Computed values

- trigonal Ni3Cu2Ga (space group No. 164), (10-10) surface, 10.3 Å thick layer: HSE06 density of states within about 0.2 eV of the Fermi level 0.248 states/eV per atom
- orthorhombic YMn4Si2 (space group No. 65): r2SCAN density of states within about 0.2 eV of the Fermi level 0.601 states/eV per atom
- LaIr2PdAl4 (space group R-3m), (10-10) surface, 4.9 Å film: HISS (remark: doubtful) density of states within about 0.2 eV of the Fermi level 0.339 states/eV per atom
- ZrAg4 (space group Immm), (001) surface, 7.3 Å film: SCAN+rVV10 density of states within about 0.2 eV of the Fermi level 0.440 states/eV per atom
- tetragonal Co3Ag2Cu2 (space group No. 107), (100) surface, 6.6 Å thick layer: HSE06 density of states within about 0.2 eV of the Fermi level 0.254 states/eV per atom, spin polarisation near the Fermi level -14.97 %, largest spin moment on one atom 2.255 μB
- rhombohedral MgSc4PdCu2 (space group No. 166), (11-20) surface, 9.3 Å thick layer: PBEsol density of states within about 0.2 eV of the Fermi level 0.944 states/eV per atom
- IrSn2, (311) film, about 8 Å thick, with Pb for the outermost Sn: r2SCAN density of states within about 0.2 eV of the Fermi level 0.597 states/eV per atom
- Ta5Nb2, film with its surfaces parallel to the (101) planes, thickness ≈ 10 Å, indexed as {710} in the underlying cubic cell, W substituted for the outermost Ta: PBEsol density of states within about 0.2 eV of the Fermi level 1.061 states/eV per atom
- trigonal FeCo2 (space group No. 164): HSE06 density of states within about 0.2 eV of the Fermi level 0.387 states/eV per atom, spin polarisation near the Fermi level -39.77 %, largest spin moment on one atom 3.246 μB
- Ti2GaGe3, film with its surfaces parallel to the (010) planes, ≈11-Å-thick layer, indices in the ordered crystal's lattice basis: r2SCAN density of states within about 0.2 eV of the Fermi level 0.600 states/eV per atom
- Ni2B (space group Pnma), (001) surface, 9.3 Å film: r2SCAN+rVV10 density of states within about 0.2 eV of the Fermi level 0.562 states/eV per atom
- tetragonal HfZr5Ru4 (space group No. 123): HSE06 density of states within about 0.2 eV of the Fermi level 0.347 states/eV per atom
- orthorhombic Hf2TiMoN2 (space group No. 38), (010) surface, 7.5 Å thick layer: TM density of states within about 0.2 eV of the Fermi level 0.724 states/eV per atom
- rhombohedral Y2PTe (space group No. 166), (11-20) surface, 6.1 Å thick layer: GAM (remark: doubtful) density of states within about 0.2 eV of the Fermi level 0.471 states/eV per atom
- orthorhombic Pd3In2Sb (space group No. 63), (100) surface, 12.2 Å thick layer: r2SCAN+SOC density of states within about 0.2 eV of the Fermi level 0.499 states/eV per atom
- tetragonal PtCuGa4 (space group No. 123), (101) surface, 13.5 Å thick layer: BEEF-vdW density of states within about 0.2 eV of the Fermi level 0.388 states/eV per atom